Calculated properties

Within r2SCAN meta-GGA, BiSbIn6S12 (Pm, no. 6) is found to have a ΔH_mix relative to BiIn3S6 (P21/m) and SbIn3S6 (P21/m) of -0.155 meV/atom.